Formula & Space group & Case & Functional & Remark & Result & measured \\
\hline
francium strontium fluoride FrSrF$_{3}$ & Pm-3m & neutral F vacancy, 35-atom cell & DD-r2SCANH & - & theoretical largest gap near E$_{F}$ 7.451 eV; theoretical energy separation between the highest filled and lowest empty states 2.945 eV; net spin magnetisation per cell 1 Bohr magnetons; maximum spin magnetic moment on a single atom 0.027 Bohr magnetons & - \\
Hf$_{3}$TiS$_{5}$Se$_{3}$ & Cm & substitutional Sb impurity at the Se site (next to 2 Hf and 1 Ti), 1 in 9 & r2SCAN+D3(BJ)-ATM & - & theoretical largest gap near E$_{F}$ 0.372 eV; theoretical energy separation between the highest filled and lowest empty states 0.000 eV & - \\
ilmenite-type magnesium titanate & - & substitutional Bi impurity at the Mg site, 1 in 8 & DD-r2SCANH & - & theoretical largest gap near E$_{F}$ 2.621 eV; theoretical energy separation between the highest filled and lowest empty states 2.095 eV; net spin magnetisation per cell 1 Bohr magnetons; maximum spin magnetic moment on a single atom 0.649 Bohr magnetons & undoped MgTiO3 (geikielite, R-3): band gap = 3.7 eV \\
CuPN2 & I-42d & Au substituting for P, 1 in 8 & SOGGA11 & - & theoretical largest gap near E$_{F}$ 1.722 eV; theoretical energy separation between the highest filled and lowest empty states 0.000 eV & - \\
scheelite hafnium germanate & - & - & DFT (LDA) & - & theoretical largest gap near E$_{F}$ 4.167 eV; theoretical energy separation between the highest filled and lowest empty states 4.167 eV & - \\
platinum(II) sulfide & P4$_{2}$/m & substitutional Mg impurity at the Pt site (site 3 of 3), 1 in 16 & DFT-HSE06 & - & theoretical largest gap near E$_{F}$ 1.325 eV; theoretical energy separation between the highest filled and lowest empty states 1.325 eV & undoped PtS (P42/mmc): band gap = 0.64 eV (thermal gap) \\
palladium silver fluoride PdAg$_{2}$F$_{6}$ & P-31m & neutral F vacancy, 27-atom cell & DFT-HSE06 & - & theoretical largest gap near E$_{F}$ 1.690 eV; theoretical energy separation between the highest filled and lowest empty states 1.690 eV; net spin magnetisation per cell 1 Bohr magnetons; maximum spin magnetic moment on a single atom 0.643 Bohr magnetons & - \\
Sr2AlNbO6 & Fm-3m & - & r2SCANh & - & theoretical largest gap near E$_{F}$ 4.374 eV; theoretical energy separation between the highest filled and lowest empty states 4.374 eV & - \\
In$_{6}$GaAs$_{6}$Sb & P1 & neutral native In interstitial, 28-atom cell & DFT-r2SCAN & - & theoretical largest gap near E$_{F}$ 0.320 eV; theoretical energy separation between the highest filled and lowest empty states 0.000 eV & - \\
Ba2CuSi2O7 & P-421m & Sb substituting for Si, 1 in 8 & PBEsol+U+D3(BJ) & doubtful & theoretical largest gap near E$_{F}$ 1.465 eV & - \\
GaB2P3 & Cm & - & DFT-HSE06 & - & theoretical largest gap near E$_{F}$ 1.030 eV; theoretical energy separation between the highest filled and lowest empty states 1.030 eV & - \\
Te$_{4}$O$_{9}$ & R-3 & substitutional Zr impurity at the Te site (6-fold site), 1 in 8 & DFT-HSE06 & - & theoretical largest gap near E$_{F}$ 2.865 eV; theoretical energy separation between the highest filled and lowest empty states 0.000 eV; net spin magnetisation per cell 2 Bohr magnetons; maximum spin magnetic moment on a single atom 0.148 Bohr magnetons & - \\